First-principles data

r2SCAN ΔSCF on r2SCAN+rVV10 geometries gives a surface Al atom (bonded to 5 O; 1.4 Å below the adsorbate-free surface's top heavy atom) beside intact adsorbed AlMe on hydroxylated α-Al2O3(0001) surface with 15.3 bridging OH groups per nm² (adsorbate coverage of 0.73 per nm²) (remark: its lab check passed, but had no case like this; its calibration, in a metal, may not carry over; at best metastable, as a reacted form is lower; a bond of the surface opens) an Al 2p3/2 binding energy (referenced to the vacuum level of the adsorbate-free surface, calibrated to one measured line) of 77.95 eV.
PBEsol (partly with r2SCAN force constants) + T-matrix and Boltzmann transport gives C on Ga's site in alpha-Ga2O3 (R-3c) (charge +1, C relaxed off the site, no free-carrier scattering, 1e20 defects/cm³) (remark: the same calculation in r2SCAN missed its lab check on dopants that give free carriers; the defect's scattering is probably a little low) an avg. phonon-defect scattering rate (ΔIFC only, f = 1.5 THz) of 6.8 ns⁻¹, an avg. phonon-defect scattering rate (ΔIFC only, f = 2 THz) of 22 ns⁻¹, an avg. phonon-defect scattering rate (ΔIFC only, f = 3 THz) of 130 ns⁻¹, an avg. phonon-defect scattering rate (ΔIFC only, f = 4 THz) of 130 ns⁻¹, an avg. phonon-defect scattering rate (ΔIFC only, f = 6 THz) of 140 ns⁻¹ and an avg. phonon-defect scattering rate (ΔIFC only, f = 8 THz) of 170 ns⁻¹.
HSE06 predicts that O vacancy in amorphous In–Ga–Zn–O with a cation ratio In:Ga:Zn of 1:3:2 (averaged over 3 sites whose O site has 1 In and 2 Ga neighbours, Fermi energy at the CBM, μ taken from ½O2) (remark: a learned potential made the glass; not checked against measurements) has a defect formation energy, q = 0 of 3.85 eV.
r2SCAN + transition-state theory with r2SCAN vibrations gives cubic AuAl2 (Fm-3m, no. 225) (Au-rich by 0.2 at.%) (remark: this method missed its lab check on diffusion in compounds; a lower path may exist) an activation energy for net-transport (not tracer) diffusion of Al at 300 °C of 2.14 eV, a log₁₀ of the Al diffusivity for net mass transport (not the tracer diffusivity) in cm²/s at 100 °C of -30.5, a log₁₀ of the Al diffusivity for net mass transport (not the tracer diffusivity) in cm²/s at 300 °C of -20.6, a log₁₀ of the Al diffusivity for net mass transport (not the tracer diffusivity) in cm²/s at 400 °C of -17.8, a frequency factor D0 for net Al transport (not the tracer value) of 0.02 cm²/s and an activation volume ΔV* of the net-transport diffusion coefficient of Al (not the tracer coefficient) of 0.97 atomic volumes.
r2SCAN-D4//ωB97X-D3(BJ) predicts that the gas-phase electron-impact dissociative ionization e + Ir(CO)2(NO) → Ir(CO)(NO)⁺ + CO + 2e (remark: not checked against measurements) has a thermochemical onset at 0 K of 10.62 eV.
r²SCAN gives a Zn atom (bonded to 4 O; 2.86 Å from the defect) at interstitial H (charge +1; as a hydroxyl; nearest metals Ga at 2.3 Å, Ga at 2.7 Å, In at 2.8 Å, Zn at 2.9 Å and In at 3.0 Å) in InGaZnO4 quenched into the amorphous state at 3 K ps⁻¹ (remark: not checked against measurements; a learned potential made the glass; includes a lasting rearrangement of the glass; without the cell's charged background, about 0.2 eV higher per unit of positive charge; with the core hole its sign may differ) an initial-state contribution to the Zn 1s binding energy shift from the average over Zn atoms in the defect-free film of 0.18 eV and an initial-state Zn 1s core-level binding energy shift relative to the same atom in the defect-free structure of -0.04 eV.
PBEsol on r2SCAN+rVV10 geometries gives a substrate-free HfO2 film 6 cation layers thick, cut parallel to the (-111) plane of the monoclinic P21/c crystal (bare, doped with 1 Si for Hf per 44 Å² cell, dopants in the outermost cation layer) (remark: not checked against measurements) a Si incorporation energy with uptake of α-cristobalite SiO2 and release of monoclinic HfO2 of 1.010 eV per Si and a ΔE_vac(doped) − ΔE_vac(undoped) with ΔE_vac taken as dopant-side face minus far face of 0.71 eV.
r2SCAN+rVV10 gives brookite TiO2 with 3 Ge for Ti in 8 formula units (one quasi-random cell, stress-free) (remark: this method missed its lab check; these methods wrongly put other TiO2 phases below rutile; the brookite cell's phonons weren't tested) a ΔE_tot w.r.t. the rutile-type phase of 36.0 meV per formula unit.
PBEsol ΔSCF on r2SCAN+rVV10 geometries gives a C atom (in a molecule with no bond to the surface; bonded to 4 C) of intact adsorbed tBuCOOH on (101) face of alpha-cristobalite SiO2 carrying 4.9 hydroxyls per square nanometre as single silanols (adsorbate coverage of 0.61 per nm²) (remark: not checked against measurements) a core-level C 1s binding-energy shift (relative to C bonded to 4 C in gaseous tBuCOOH) of -0.11 eV.
RPBE//rev-vdW-DF2 predicts that MoO(NH3)* → MoO(NH2)* + H* on the Mo/N-terminated β-Mo2N(001) surface (remark: this method puts whole depositions too far uphill) has a reaction energy at infinite separation of the adsorbed species of -0.99 eV.
HSE06 predicts that the (C_Si + N_i) complex in diamond cubic Si (most favourable atomic arrangement for each defect charge) has a lowest diagonal component of the elastic dipole tensor in its principal axes, for charge state +1 and a Fermi level at the valence band edge (positive if it swells the crystal) of -23.2 eV, an elastic dipole tensor, middle principal component, q = +1, EF at VBM, positive if the defect expands the lattice of -10.5 eV and a largest principal elastic dipole component, q = +1, Fermi level referenced to and set at the VBM (positive sign for lattice dilation) of -0.5 eV.
r2SCAN+rVV10//rev-vdW-DF2 predicts that ligand detachment on Al-terminated Al3Ta(110) (Al(N(CH3)2) → Al + N(CH3)2, all species adsorbed) (remark: this method puts whole depositions too far uphill) has a reaction energy at infinite separation of the adsorbed species of -0.33 eV.
r2SCAN+rVV10 predicts that Zn-substituted wurtzite BeO (8.33% cation-site substitution) (relaxed lattice parameters and positions (zero stress), one Be44Zn4O48 SQS, no configurational averaging) has an average Bader charge per Be atom of 1.76 e, an average Bader charge per Zn atom of 1.29 e and an average Bader charge per O atom of -1.72 e.
DD-RSH-CAM gives the point defect Y_Ti in tetragonal PbTiO3 (P4mm, no. 99) (remark: not converged with the cell's size; this method missed its lab check on levels) a ZPL position for electron capture by a center of charge 0 of 3.43 eV, a structural relaxation energy after a defect of charge 0 captures an electron of 0.95 eV, an average phonon energy ⟨ħω⟩ for electron trapping at a defect of charge 0 of 50 meV, a lower limit of the Huang-Rhys parameter for electron capture at q = 0 of 19.2, a classical activation energy for non-radiative electron capture by a centre of charge 0 of 1.62 eV and an emission maximum assuming radiative electron capture by a center of charge 0 of 2.48 eV.
PBE0-D3(BJ)//ωB97X-D3(BJ) gives dissociative electron attachment to gas-phase GaHF2 yielding H⁻ and GaF2 (remark: not checked against measurements) a thermochemical onset at 0 K of 2.66 eV.
transition-state theory on optB88-vdW//r2SCAN+rVV10 (no better than guessing on published processes) gives the initial uptake of tetrakis(dimethylamido)titanium after the inhibitor bis(dimethylamino)dimethylsilane (100 Pa; a layer with a one-molecule gap in each cell wherever it stays) on adsorbate-free Ru(0001) against non-crystalline Si3N4 with 4.3 NH2 and 4.3 NH per square nanometre (precursor pressure of 10 Pa) (remark: r2SCAN+rVV10 missed its lab check on sticking probabilities; first steps on ideal surfaces, not a film's selectivity; one patch of a glass that a learned potential made; the slab has a lower form; this approach missed its lab check on selectivity; uptake on Ru(0001) may be too high) a log10 of the uptake rate ratio of Ru(0001) to Si3N4 at 150 °C of -1.1, a log10 of the uptake rate ratio of Ru(0001) to Si3N4 at 250 °C of -1.4 and a log10 of the uptake rate ratio of Ru(0001) to Si3N4 at 350 °C of -1.6.
transition-state theory on ωB97M(2)//PBE0-D3(BJ) predicts that the gas-phase reaction SiMe3Cl + NH3 → SiMe2Cl(NH2) + CH4 (remark: not checked against measurements; the barrier from the reactants' complex may be much higher) has a log10 of the pseudo-first-order rate constant in s⁻¹ at 100 Pa of co-reactant and 200 °C of -23.5, a log10 of the pseudo-first-order rate constant in s⁻¹ at 100 Pa of co-reactant and 300 °C of -18.9 and a log10 of the pseudo-first-order rate constant in s⁻¹ at 100 Pa of co-reactant and 400 °C of -15.7.
ωB97M-V/SMD//B3LYP-D4 gives the aqueous cleavage of the Zn-O bond of Zn(OH)(H2O)2-OZn(OH)(H2O)2 (a cluster model of an oxide of In, Ga, Zn or Sn, such as IGZO or ITO) by water (3 further explicit waters, in pure water, hydrolysis) (remark: this method missed its lab check; includes the metal's uptake of water; the metal may hold too few waters; forms with a further bridge, which can be much lower, were left out) a ΔGRC relative to isolated reactants (T = 25 °C) of -8.4 kJ mol⁻¹, a Gibbs free energy of activation for Zn–O bond cleavage at 25 °C relative to the separated reactants of 25.1 kJ mol⁻¹ and a Gibbs energy ΔG of the post-reactive complex relative to the reactants at infinite separation (25 °C) of 3.2 kJ mol⁻¹.
r²SCAN predicts that the (F_N + F_N) complex in wurtzite GaN (P6_3mc, no. 186) (most favourable atomic arrangement for each defect charge) (remark: the pair may not be bound; not checked against measurements) has a relaxation volume in charge state +4 with the Fermi level at the valence band maximum of 16.7 Å^3, a relaxation volume (charge state +4, electron reservoir at the CBM) of 39.6 Å^3, a ∂E^f/∂ε_biax, (001) plane, tensile ε > 0, q = +4, EF = VBM of -457 meV/%, a strain derivative of the defect formation energy for uniaxial stress along [100] (tensile strain positive), charge state +4, EF at the VBM, minimum over defect orientations of -165 meV/% and a strain coefficient of the formation energy (tension positive) for uniaxial loading along [100] with free lateral relaxation, most positive over orientations, charge +4, Fermi level at EV of -149 meV/%.
r2SCAN+rVV10//rev-vdW-DF2 predicts that the reaction Ni(CH3C(O)CHC(CH2)O)* → Ni* + CH3C(O)CHC(CH2)O* on Ni/Si-terminated NiSi(111) (remark: the same calculation in rev-vdW-DF2 missed its lab check) has an intrinsic activation energy of the surface step, from the adsorbed reactant of 0.82 eV.
r2SCAN+rVV10 gives HfCl4 on clean In0.5Ga0.5As(110) (molecular adsorbate, areal density 0.69 nm⁻²) (remark: the alloy is an ordered stand-in) a Q_Bader(adsorbate), net of -0.26 e and an E_vac(after adsorption) − E_vac(before adsorption) of 0.40 eV.
r2SCAN+rVV10 predicts that a 4-atom Rh cluster on bare α-MoO3(010) (unreacted with the surface) (remark: this method missed its lab check; an atom lies within the surface) has an energy of the heaped or upright form less the flat-lying form of -0.28 eV.
r²SCAN predicts that an O atom (bonded to 1 In and 2 Ga; 3.03 Å from the defect) at an O vacancy holding one H (charge +1; as H on metal; the missing O was bonded to 3 In and 1 Ga; nearest metals In at 1.9 Å, In at 2.5 Å, In at 2.6 Å, Ga at 2.7 Å and Zn at 3.0 Å) in amorphous InGaZnO_x (In/Ga/Zn molar ratio 1/2/1) (remark: not checked against measurements; a learned potential made the glass; includes a lasting rearrangement of the glass; without the cell's charged background, about 0.2 eV higher per unit of positive charge; with the core hole its sign may differ) has an initial-state contribution to the O 1s binding energy shift from the average over O atoms in the defect-free film of 0.24 eV and an initial-state O 1s core-level binding energy shift relative to the same atom in the defect-free structure of -0.22 eV.
ωB97M-V//ωB97X-D3(BJ) gives the gas-phase dissociation Te(OMe)2 → Te(OMe) + OCH3 (remark: not checked against measurements) a dissociation energy at 0 K of 2.29 eV.
r2SCAN+rVV10//rev-vdW-DF2 predicts that SiI* → I* + Si* on Si-terminated tetragonal WSi2(112) (remark: the same calculation in rev-vdW-DF2 missed its lab check) has an intrinsic activation energy of the surface step, from the adsorbed reactant of 0.07 eV.
RPBE//r2SCAN+rVV10 gives the reaction S (adatom) + Si (top layer) → S (top layer) + Si (adatom) (an adatom's exchange into the top layer) on clean Si(001)-(2×1) surface (in-plane supercell area 2.36 nm²) (remark: not checked against measurements; a bare dimer is flat rather than buckled in some state) a ΔE_rxn of 1.03 eV and a reaction energy to the product, at the best site found of 0.71 eV.
PBEsol + Landauer transport predicts that the Ru2Al3(110) (Os2Al3-type) / TaN(111) (rock-salt, 7 atomic layers, Ta-terminated) / Ru2Al3(110) (Os2Al3-type) stack (stacking sequence from the bottom, 4:15:4 surface-cell match, coherency strain at most 3.2%, relative azimuthal rotation of close-packed rows between neighbours 11° then 11°) (remark: the same calculation in r2SCAN missed its lab check on sharp joins of pure metals; an idealized interface) has a specific resistance (resistance × area) of 4.40 fΩ m², an electron reflection coefficient R (mean) of 69.6 % and an areal Landauer conductance of 0.1581 ×10¹⁵ S/m².
r2SCAN+rVV10//rev-vdW-DF2 predicts that the reaction Co(CO)3(NO)(g) + 2 SiH3N(CH3)2(g) → CoSi2(s) + 2 CH3NCH2(g) + 3 CO(g) + 4 H2(g) + NO(g) (remark: this method missed its lab check, putting depositions too far uphill) has a reaction energy (electronic) of 5.26 eV, a ΔG at 200 °C with each gas at 1 bar of 0.35 eV, a ΔG at 300 °C with each gas at 1 bar of -0.53 eV and a ΔG at 400 °C with each gas at 1 bar of -1.41 eV.
ωB97M-V/SMD//B3LYP-D4 gives the initial intermediate in aqueous-phase Si–O bond breaking by HF in the Si(OSiH3)F2–OSiH3 cluster model of SiO2 (3 further explicit waters, etchant at 1 mol/L, associative path; at this point: adduct) a Si–O(leaving group) Wiberg bond index of 0.66, an IAO partial charge of the central Si of 2.00 e and an IAO charge on the leaving O of -1.00 e.
harmonic transition-state theory on RPBE//rev-vdW-DF2 predicts that the dissociation of adsorbed CH3N into adsorbed CH3 and N on Rh(111) has a log10 of the forward rate coefficient in s⁻¹ at 200 °C of -3.9, a log10 of the forward rate coefficient in s⁻¹ at 300 °C of -0.9, a log10 of the forward rate coefficient in s⁻¹ at 400 °C of 1.2 and a log10 of the reverse rate constant in s⁻¹ at 300 °C, per site at unit coverages of 2.9.
scalar-relativistic r2SCAN gives a single gas-phase pair of neutral Se and Rb atoms (spin-polarized (unrestricted), lowest state found) a mean-square total spin ⟨S²⟩ at a distance of 0.3 Å of 0.75, a mean-square total spin ⟨S²⟩ at a distance of 0.35 Å of 0.75, a mean-square total spin ⟨S²⟩ at a distance of 0.4 Å of 3.76, a mean-square total spin ⟨S²⟩ at a distance of 0.45 Å of 0.75, a mean-square total spin ⟨S²⟩ at a distance of 0.5 Å of 0.75 and a mean-square total spin ⟨S²⟩ at a distance of 0.6 Å of 3.76.
rev-vdW-DF2 predicts that EtCpH adsorbed on Ni(111) (EtCpH: 1-ethylcyclopentadiene) has a closest C(ads)–Ni(surf) contact of 2.00 Å and a longest carbon-carbon bond length in the adsorbate of 1.53 Å.